Computed values

With r²SCAN+rVV10, we obtain for a surface O atom (bonded to H and 2 Zn; accepting an H bond from N; 0.4 Å above the adsorbate-free surface's top heavy atom) beside intact adsorbed HNMe2 on hydroxyl-covered wurtzite-type ZnO(0001) bearing 5.6 bridge-bonded OH groups per square nanometer (surface concentration Γ = 0.92 nm⁻²) (remark: the slab has an unscreened polarization field; a bond of the surface opens) an interatomic distance between bonded O and H atoms of 0.96 Å, an interatomic distance between bonded O and Zn atoms of 2.14 Å and a r(H···A) as hydrogen-bond acceptor from N–H of 1.74 Å.